r2SCAN+SOC predicts that Y2CuAgSn intermetallic (space group Amm2) has a theoretical band gap of 0.00 eV.

MACE-MPA-0 (machine-learned potential) predicts that Sc6Ni2PdZn3 intermetallic (space group Cmmm) has a bulk modulus of 79 GPa.

DD-r2SCANH gives the cesium magnesium lead selenide Cs2MgPbSe4 (space group I-42m) a theoretical smallest direct gap of 2.724 eV.

DFT (PBEsol) predicts that In2Ga4PAs5 (space group Pmm2) (-3.6% uniaxial strain along [001]) has an energy relative to the unstrained cell of 6.438 meV/atom and a uniaxial stress, positive in tension of -2.290 GPa.